Computed values

formula; case; theory; remark; Fermi contact hyperfine parameter a of ¹¹⁵In [MHz]; anisotropic ¹¹⁵In hyperfine interaction constant b (A∥ = a + 2b) [MHz]
bixbyite In2O3; Bi replacing In (Bi_{In}), charge +1, spin 1/2, on the In site with 6 O at a mean 2.19 Å, about C2 symmetry, nucleus: In with 6 O at 2.12 to 2.26 Å, 3.42 Å from the atom with the most spin, mean of 2 alike; DD-PBE0 on HSE06 geometries; the isotropic part lacks core polarization; -12.2; 0.16